Formula & Symmetry & Theory & Remark & Debye temperature Θ$_{D}$ from the average sound velocity [K] & measured \\
\hline
orthorhombic GaAl$_{2}$As$_{3}$ & Immm & r2SCAN & - & 312.6 & - \\
KLiBeTe2 & P3m1 & LDA+U & - & 234.2 & - \\
rhombohedral NaIn$_{2}$BiI$_{6}$ & R3 & PBEsol & - & 69.85 & - \\
tetragonal Ti$_{2}$ZnGa & P4/mmm & PBEsol & - & 409.5 & - \\
monoclinic NaTlIn$_{2}$Cl$_{4}$ & P2/m & PBEsol & - & 143.2 & - \\
rutile SnO2 & P42/mnm & r2SCAN & - & 547.4 & Debye temperature = 570 K \\
monoclinic Sr$_{4}$ZnCdP$_{2}$As$_{2}$ & Pm & MACE-MPA-0 (machine-learned potential) & - & 209.7 & - \\
tetragonal MoPt$_{2}$Au & P4/mmm & HSE06 & - & 283.3 & - \\
monoclinic LaGa$_{2}$Cu$_{3}$O$_{6}$ & C2/m & MACE-MPA-0+D3(BJ) (machine-learned potential) & - & 375.9 & - \\
tetragonal Rh$_{6}$CuNiAl$_{4}$ & I4/mmm & MACE-MPA-0 (machine-learned potential) & - & 451.8 & - \\
In4AlAs5 & Imm2 & PET-MAD-S 1.6 (machine-learned potential) & - & 253.8 & - \\
tetragonal Y$_{2}$SiTe & P4/mmm & HSE06 & - & 301.4 & - \\
orthorhombic Y$_{2}$Ru$_{2}$Zn & Immm & PBEsol & - & 270.8 & - \\
hexagonal Ti$_{3}$W$_{3}$Ge$_{2}$Si & P-62m & HSE06 & - & 403.2 & - \\
monoclinic Ag$_{2}$N$_{2}$C$_{2}$SO & Pm & MACE-MPA-0+D3(BJ) (machine-learned potential) & doubtful: it relaxed to a cell whose proportions differ from the given one's by over 8% & 153.0 & - \\
tetragonal MgZnAl & I4mm & PBEsol & - & 355.6 & - \\